orthorhombic CoPt2Al2 [Imm2] by PBEsol → volume 13.6 Å³ per atom